formula & system & theory & remark & initial-state chemical shift of the Zn 1s binding energy from its mean in the defect-free film [eV] & initial-state contribution to the Zn 1s binding energy shift, referenced to the same atom with no defect present [eV] \\
\hline
amorphous InGaZnO$_4$ quenched at 3 K/ps & Zn atom (bonded to 4 O; 3.47 Å from the defect) at an O vacancy (charge +2; the missing O was bonded to 1 In, 1 Ga and 1 Zn; nearest metals Zn at 2.3 Å, Zn at 2.8 Å, Ga at 3.0 Å, Ga at 3.0 Å and In at 3.2 Å) & r2SCAN & not checked against measurements; a learned potential made the glass; without the cell's charged background, about 0.2 eV higher per unit of positive charge; with the core hole its sign may differ & 0.17 & 0.01 \\